a-InGaO (In:Ga = 1:1), Ga atom (bonded to 4 O; to 5 O without the defect; 2.22 Å from the defect) at an O vacancy (charge 0; the missing O was bonded to 1 In and 2 Ga; nearest metals Ga at 1.4 Å, In at 1.9 Å, Ga at 2.2 Å, In at 3.6 Å and Ga at 3.7 Å) by r²SCAN (remark: such values missed their lab check; a learned potential made the glass) → ⁷¹Ga NMR quadrupolar coupling parameter C_Q -10.0 MHz, quadrupolar asymmetry parameter ηQ 0.38
amorphous In-Ga-Zn oxide (In:Ga:Zn = 1:4:1), Ga atom (bonded to 4 O; 3.40 Å from the defect) at an O vacancy holding one H (charge -1; as H on metal; the missing O was bonded to 1 In, 1 Ga and 2 Zn; nearest metals Zn at 1.9 Å, Zn at 2.0 Å, Ga at 2.2 Å, In at 2.2 Å and Ga at 3.4 Å) by LAK on r2SCAN geometries (remark: such values missed their lab check; a learned potential made the glass; metals trap two of the electrons, and in HSE06 such forms are almost never as stable as charge +1; includes a lasting rearrangement of the glass; the sign means little, as η is near 1) → ⁷¹Ga NMR quadrupolar coupling parameter C_Q -7.9 MHz
amorphous Ga2O3, Ga atom (bonded to 5 O at 1.84 to 2.11 Å), defect-free, quenched sample 7 by HSE06 on r2SCAN geometries (remark: such values missed their lab check; a learned potential made the glass) → ⁷¹Ga NMR quadrupolar coupling parameter C_Q -29.7 MHz
a-GaZnO (Ga:Zn = 1:5), Ga atom (neighbours O at 1.83, 1.84 and 1.86 Å; H at 1.60 Å; nearest metal Zn at 2.89 Å; 1.6 Å from the defect) at an O vacancy holding one H (charge +1; as H on metal; the missing O was bonded to 1 Ga and 3 Zn; nearest metals Ga at 1.8 Å, Zn at 2.0 Å, Zn at 2.5 Å, Zn at 2.7 Å and Ga at 3.2 Å) by HSE06 on r2SCAN geometries (remark: such values missed their lab check; a learned potential made the glass) → ⁷¹Ga NMR quadrupolar coupling parameter C_Q 14.8 MHz, quadrupolar asymmetry parameter ηQ 0.85